DFT results

r2SCAN meta-GGA run on monoclinic AlK₂RbF₆ in P2₁/c finished: mean Bader charge on rubidium atoms = 0.91 e, mean Bader charge on potassium atoms = 0.90 e, mean Bader charge on aluminum atoms = 2.64 e, mean Bader charge on fluorine atoms = -0.89 e
r2SCAN meta-GGA run on Sc3MgNi4 in R-3m finished: Drude plasma energy ħΩ_p = 5.47 eV, rms electron group velocity at EF = 5.24 ×10⁵ m/s, electrical resistivity times electron MFP = 8.91 ×10⁻¹⁶ Ω m², smallest intraband plasma frequency = 5.42 eV, largest principal plasma frequency = 5.50 eV, product of bulk resistivity and mean free path (ρ0λ) along the optimal axis = 8.82 ×10⁻¹⁶ Ω m²
r2SCAN meta-GGA run on monoclinic MgSr₃Ba in C2/m finished: average Bader volume of Ba = 59.7 Å3, average Bader volume of Sr = 42.6 Å3, average Bader volume of Mg = 63.6 Å3
r2SCAN meta-GGA run on Mg3PN in P21/m finished: electron band mass = 0.28 m_0
r²SCAN+rVV10 run on monoclinic Bi₂InLa₆Te₃ in C2/m finished: elastic shear modulus = 27.9 GPa, elastic modulus = 71.3 GPa, Poisson's ratio = 0.28, density ρ = 6.90 g/cm³, bulk modulus under hydrostatic loading = 53.7 GPa, universal anisotropy index A^U = 2.6
r2SCAN meta-GGA run on B1 yttrium monosulfide finished: n(Y 4d) per atom summed over filled states = 2.2, n(S 3p) per atom summed over filled states = 4.6, mean energy of the filled sulfur 3p states measured from the Fermi level = -5.61 eV
r²SCAN+rVV10 run on C10H9ClN4OS in P-1 finished: ΔE_hull = 299 meV/atom, cohesive energy (E_coh) = 4.85 eV atom⁻¹, density ρ = 1.65 g/cm³
r²SCAN+SOC run on monoclinic Rb₆H₅I in C2/m finished: spin splitting of the valence band = 0.00 meV, spin-splitting parameter α of the valence band = 0.00 eV Å, magnitude of the conduction-band spin splitting = 0.00 meV, CB spin-splitting coefficient α = 0.00 eV Å
r2SCAN meta-GGA run on trigonal FrLaSe₂O₈ in P3̄ finished: density-of-states mass of conduction electrons = 0.68 m_0, NC (300 K) = 1.4e+19 cm^-3, energy difference between the first and second conduction bands = 0.61 eV, hole effective mass = 5.6 m_0, effective hole mass for density of states calculations = 9.0 m_0, valence-band effective DOS at 300 K = 6.7e+20 cm^-3
r2SCAN meta-GGA run on CuNi2Te4 in Fd-3m finished: small-sphere absorption in water over the 400–700 nm range = 26 μm²/μm³, small-sphere absorption in water over the 700–1350 nm range = 6.7 μm²/μm³
r2SCAN meta-GGA run on HfZrCu3 in Cmcm finished: net μ_spin (SOC) = 0.24 μB per formula unit
r²SCAN+rVV10 run on orthorhombic RuOCl₂ in Immm finished: effective hole mass for density of states calculations = 6.9 m_0, valence-band effective DOS at 300 K = 4.6e+20 cm^-3, energy separation to the next valence band of the same spin = 0.00 eV